DFT results

crystal & space group & case & theory & remark & result \\
\hline
RuAl & Pm-3m & randomly placed Rh atoms on Ru sites, 25.0 per 100 lattice sites, or 50% of the Ru sites & r2SCAN on PBEsol geometries & - & density of states at the Fermi level 0.34 states/(eV atom) \\
one H₂ molecule on suspended, defect-free monolayer WS₂ in the 1H phase & - & in the physisorbed state & r2SCAN+rVV10 & - & distance of its centre of mass from the sheet's mid-plane 4.62 Å; acute angle between the molecule's axis and the sheet's normal 84 degrees; Bader charge of the molecule 0.00 e; shortest distance from the molecule's H to the sheet's S 3.38 Å; H-H bond length in the molecule 0.743 Å; largest displacement of an atom of the sheet 0.00 Å \\
hexagonal La2O3 & P-3m1 & Y on La's site next to Y on La's site, charge -1, spin 1/2, about C1 symmetry, nucleus: La with 7 O at 2.36 to 2.89 Å, 3.73 Å from the atom with the most spin & r2SCAN on HSE06 geometries & the defect's images may have set the spin's place; the isotropic part lacks core polarization & isotropic ¹³⁹La hyperfine coupling a -13.2 MHz; axial ¹³⁹La hyperfine coupling b (A∥ = a + 2b) 3.08 MHz \\
NH₂NH adsorbate on Pt(111) & - & - & RPBE//rev-vdW-DF2 & the same calculation in rev-vdW-DF2 missed its lab check & formation energy (against NH3(g) and H2(g)) 1.92 eV \\
MgF₂ (110) surface & - & ligand transfer F* + BCl3 → Cl* + BFCl2, which hands Cl to a top Mg atom (originally bonded to 5 F; already with 1 Cl in place of as many F), surface area of 1.58 nm² per cell & RPBE//r2SCAN+rVV10 & r2SCAN+rVV10 missed its lab check on barriers; a lower path may exist & activation barrier (from the adsorbed state) 0.83 eV; transition-state energy (relative to the separated reactants) 1.04 eV; reverse barrier (from the adsorbed products) 0.25 eV \\
m-HfO₂(-111) (bare, then O exchanged for 2 Cl, 0.8/nm²) & - & recoil ejection of Hf from the surface, out-of-plane outward kick to Hf, surface bonds 5 Hf-O and 2 Hf-Cl, 1.77 Å below the highest atom, 1.31 nm² cell, T 0 K & r2SCAN molecular dynamics & not checked against measurements; may be off, as the trajectory didn't conserve energy well; it passes close to another atom & threshold recoil energy (at which the Hf leaves as HfCl2O) 24.9 eV \\
Mg_Ga-H complex near the a-HfO₂/a-InGa₃Zn₂O₈ interface & - & within non-crystalline InGa₃Zn₂O₈, 2.9 Å from interface no. 1 & HSE06 hybrid DFT & one site in one model; its depth differs with its charge; not checked against measurements & binding energy (positive if bound) relative to a free H atom (charge +1 before and after) 4.43 eV; binding energy (positive if bound) relative to a free H atom (Fermi level at the VBM of amorphous InGa3Zn2O8) 5.81 eV \\
monoclinic ZrO2 & P21/c & Ti on Zr's site, charge -1, spin 1/2, about C1 symmetry, nucleus: Zr with 7 O at 2.06 to 2.29 Å, 3.43 Å from the atom with the most spin & PBEsol on HSE06 geometries & hardly checked against measurements for such a metal; the isotropic part is numerically unsure by about 3 MHz; the isotropic part lacks core polarization & isotropic ⁹¹Zr hyperfine coupling a -5.49 MHz \\
AlAs & F-43m & Fe on Al's site at the As core of the 90° Shockley partial, Burgers vector 1/6⟨112⟩, line along ⟨110⟩, glide plane (111), core structure: glide set, with the double-period reconstruction, one defect per 16.1 Å of line & HSE06 on r2SCAN geometries & the same calculation in r2SCAN missed its lab check in Si & binding energy to the dislocation (positive if they attract, charge 0) 0.01 eV \\
β-Ga₂O₃ & - & Zn_{Ga}-Mg_{Ga}, lowest-energy configuration for each charge state & DD-r2SCAN & the spin is unsure; the supercell may bias an open shell's anisotropy; not checked against measurements & slope of the formation energy with tensile biaxial strain in the (001) plane (charge 0) -185 meV/%; slope of the formation energy with tensile strain under uniaxial stress along [100] (charge 0) -83 meV/% \\
a-SiOCN (11 at.% H, Si₄₀O₄₀N₁₈C₁₀H₁₄ supercell) & - & reaction Si-N + CH3OH → Si-OCH3 + H-N of one molecule with one Si-N bond, one 1.74 Å Si-N bond singled out for a low TS, attacked Si center bearing 1 O and 3 N, outgoing N attached to 3 Si with its other bonds 110° and 115° from the one that breaks & r2SCAN on r2SCAN+rVV10 geometries & the same calculation in r2SCAN+rVV10 missed its lab check on reaction energies; the glass is a bond-switching model; the attacked bond doesn't fully break & reaction energy (from the free gas and the empty glass, negative if favourable) 0.12 eV \\
reaction Ru(CH3)Cp(CO)2* → Ru(cyclo[CCHCHCHCH])(CH3)(CO)2* + H* on Ru(0001) precovered with 7.5 CO per nm² & - & in-plane cell area 1.59 nm² & harmonic transition-state theory on RPBE//rev-vdW-DF2 & may be too fast, as any rise to the separated fragments isn't counted & log10 of the reaction probability per collision from the gas (300 °C, if the layer doesn't block it) -26.6 \\
RuCp2 adsorbed on hydroxylated α-Al2O3(1-102), with 4.1 terminal OH and 4.1 bridging OH per nm² & - & molecular adsorption, coverage 0.82 nm⁻² & r2SCAN+rVV10 & - & net Bader charge on the adsorbate 0.02 e; vacuum level shift on adsorption -0.24 eV \\
2×1-reconstructed Si(001) with all other surface sites terminated by Cl & - & reaction GeH3SiH3(g) → GeH2SiH3* + H* (dissociative adsorption) at the two atoms of one dimer (bare Si and bare Si), in-plane supercell area of 2.36 nm² & r2SCAN+rVV10 & - & change in the cell's outward dipole (at the transition state, from the surface before the step) 0.51 e Å; Hirshfeld charge of the reacting Ge atom (at the transition state) 0.28 e; Hirshfeld charge of the reacting H atom (at the transition state) -0.06 e; change in the cell's outward dipole (with the products adsorbed, from the surface before the step) 0.17 e Å \\
zinc-blende GaAs & F-43m & As on Ga's site next to Ga on As's site, charge +1, spin 1/2, about Cs symmetry, nucleus: Ga with 3 Ga at 2.39 to 2.49 Å and 1 As at 2.52 Å, part of the defect and with the most spin & r2SCAN on HSE06 geometries & probably depends on the cell's size; sensitive to the k-mesh & net spin on the atom (in its Voronoi cell) 0.207 electrons \\
aqueous reaction Si(OH)₃-CH₃ + H2O (Si–C cleavage, low-k organosilicate cluster model) & - & microsolvated by 4 additional waters, in pure water, direct adduct-free channel & ωB97M-V/SMD//B3LYP-D4 & this method missed its lab check & electronic energy of the reactant complex relative to the separated reactants -47.0 kJ/mol; electronic energy of the transition state relative to the separated reactants (Si-O forms, Si-C breaks and 2 H transfers) 155.4 kJ/mol; electronic energy of the product complex relative to the separated reactants -126.4 kJ/mol \\